First-principles data

* ThSn6Ru4Te6 (R-3), no spin: r²SCAN density 8.41 g/cm³, cohesive energy 4.18 eV/atom
* triclinic Co6Ni7BaO18 (P-1): r2SCAN+U density 6.30 g/cm³
* Pt2TiO6 (P42/mnm): r2SCAN+U density 9.16 g/cm³, energy above competing phases 7 meV/atom
* MoIrGa (F-43m): r2SCAN+rVV10 density 11.69 g/cm³, energy above competing phases 103 meV/atom, cohesive energy 5.83 eV/atom, states at Fermi level 0.069 per eV per atom